[DFT (LDA)] WMoRu3Ir3 (space group Amm2): DOS near EF (about ±0.2 eV) = 0.533 states/eV per atom
[HISS] ZnAgAsO4 (space group I-4), under biaxial strain of +1.5% in the (001) plane: calculated direct band gap = 4.428 eV
[DFT-PBEsol] Fe2YMg2 (space group I4/mmm): stiffness matrix element C13 = 46.01 GPa, stiffness matrix element C33 = 106.9 GPa, stiffness matrix element C44 = 42.21 GPa, largest local magnetic moment (spin contribution) = 1.812 Bohr magnetons, VRH Poisson's ratio = 0.327
[DFT-PBEsol] Ag2SrBaSe3 (space group Cm): average volume per atom = 26.0 A^3/atom